DFT results

1. Ge4 Ni3 Pt1 (Pm), +2.25% biaxial strain in the (100) plane: DFT (PBE) N(E) within ~0.2 eV of EF 0.375 states/eV per atom
2. MoCl (R-3m): vdW-DF-C09 cell volume per atom 17.0 Å³ per atom
3. Au1 C2 Ga1 Mn6 (P4/mmm), +1% biaxial strain in the (100) plane, other dimensions held: PW91 net magnetic moment μ 1.51 μB/atom
4. Ge2 N4 Si1 (Imma): DFT (PBEsol) theoretical lowest direct band-gap energy E_dir 2.306 eV
5. aluminum monoselenide, 2D form: r²SCAN+SOC ΔEf -0.83 eV atom⁻¹
6. Co2 Ge1 Si1 (P2₁), +1% biaxial strain in the (001) plane: DFT (PBEsol) a 4.530 Å, b 4.531 Å, lattice parameter c 4.457 Å, theoretical density 7.936 g/cm³, mean nearest-neighbour distance 2.330 Å, shortest Si–neighbor distance in the first coordination shell 2.305 Å
7. Sr4Bi3 (I-43d), +1.2% uniaxial strain along [111]: DFT (PBE) (remark: doubtful) N(E) within ~0.4 eV of EF 0.556 states/eV per atom
8. Co2 Cu1 Fe2 Ni7 (P4̄m2): DFT (PBEsol) a 3.494 Å, lattice parameter c 10.39 Å, theoretical density 9.215 g/cm³, mean nearest-neighbour distance 2.433 Å, shortest Cu–neighbor distance in the first coordination shell 2.470 Å, longest Cu bond length in the first coordination shell 2.486 Å
9. As2 In3 P1 (P3m1): PBE+D3 cell volume per atom 28.1 Å³ per atom
10. Sn2GeSi (P-4m2), +1% uniaxial strain along [110]: r2SCAN meta-GGA strain energy per atom 0.601 meV per atom, axial stress under uniaxial loading (tensile positive) 0.754 GPa
11. SnGaSbTe4, sheet: DFT (PBE) (remark: doubtful) work function φ 4.64 eV
12. Mo1 N3 W2 (Amm2): MACE-MPA-0 (machine-learned potential) K0 455 GPa